r2SCAN run on amorphous phase of InGaZnO4 (270 K/ps quench), O atom (bonded to 1 In, 1 Ga and 1 Zn; to 2 In, 1 Ga and 1 Zn without the defect; 2.33 Å from the defect) at an O vacancy holding two H (charge +2; as one H on metal and a hydroxyl; the missing O was bonded to 2 In and 2 Zn; nearest metals Zn at 1.7 Å, Zn at 1.9 Å, In at 2.9 Å, In at 3.4 Å and Ga at 3.5 Å) (remark: such values missed their lab check; a learned potential made the glass; includes a lasting rearrangement of the glass) finished: quadrupole coupling C_Q of ¹⁷O = 3.99 MHz, field-gradient asymmetry η = 0.52